## NaNbO2 in No. 194
r2SCAN results
energy separation to the next conduction band at the CBM: 0.33 eV
smallest separation ΔE_min to the next band for near-edge hole states: 0.23 eV
mh* along the lightest direction: 0.59 m0
largest principal effective mass of holes: 1.42 m0
absolute VBM offset between spin channels: 0.00 eV
energy separation to the next band at the valence band maximum: 0.48 eV

## CdAlSbSe in R3m
r2SCAN+rVV10 results
energy separation to the next conduction band at the CBM: 1.50 eV
smallest separation ΔE_min to the next band for near-edge hole states: 0.00 eV
mh* along the lightest direction: 0.31 m0
largest principal effective mass of holes: 1.92 m0
absolute VBM offset between spin channels: 0.00 eV
energy separation to the next band at the valence band maximum: 0.00 eV